Within r²SCAN, with a whole hole, Br1 La5 S4 (space group R-3m) is found to have a X-ray absorption cross section at the first maximum of the sulfur K edge in the full-core-hole approximation of 0.177 Mb, an energy of the first absorption maximum at the sulfur K edge in the full-core-hole (FCH) approximation of 2473.28 eV, a first inflection point of the S K-edge with a full core hole of 2470.7 eV and a photon energy of the most intense S 1s NEXAFS resonance with a full core hole of 2473.3 eV.

Within r²SCAN, with a whole hole, Br2 La2 S1 (space group R-3m) is found to have a X-ray absorption cross section at the first maximum of the sulfur K edge in the full-core-hole approximation of 0.159 Mb, an energy of the first absorption maximum at the sulfur K edge in the full-core-hole (FCH) approximation of 2473.26 eV, a first inflection point of the S K-edge with a full core hole of 2471.5 eV and a photon energy of the most intense S 1s NEXAFS resonance with a full core hole of 2475.2 eV.